Calculations on Cd_Si in diamond cubic silicon (charge 0, spin 1, about C3v symmetry, nucleus: Si with 3 Si at 2.33 Å and 1 Cd at 2.47 Å, 4.18 Å from the atom with the most spin) with PBEsol on HSE06 geometries (remark: the ground state is unsure) yield a Voronoi spin population of the atom of 0.017 electrons.